Simulation summary

Formula, Symmetry, Method, Remark, Result
TlMgGaI₂Br₄, "C2, monoclinic", GGA-PBEsol, -, hole effective mass mh* harmonically averaged over directions 0.694 m_0; Voigt–Reuss–Hill shear modulus 6.74 GPa; isotropic Young's modulus in the Voigt–Reuss–Hill (VRH) scheme 18.03 GPa; Poisson's ratio from the Hill-averaged bulk and shear moduli 0.337; longitudinal acoustic velocity (polycrystalline average) 2.385 km/s
LiAgAl₂Se₄, "I4̄2m, tetragonal", AM05, doubtful, hole effective mass mh* harmonically averaged over directions 0.913 m_0
AgBC₄P₂N₂, "Cmm2, orthorhombic", r²SCAN+D3(BJ), -, hole effective mass mh* harmonically averaged over directions 1.746 m_0; highest zone-center phonon frequency of the computed cell 2324 cm-1
Sr₆SnO₈, "Fm3̄m, cubic", GGA-PBEsol, -, hole effective mass mh* harmonically averaged over directions 1.237 m_0; Voigt–Reuss–Hill shear modulus 54.33 GPa; isotropic Young's modulus in the Voigt–Reuss–Hill (VRH) scheme 136.0 GPa; C11 172.5 GPa; C12 50.81 GPa